Calculated properties

- CdPbBr₂I₂ (C2/m, #12): G0W0+BSE lowest direct exciton binding energy 0.700 eV, refractive index at 589 nm including excitonic effects 2.275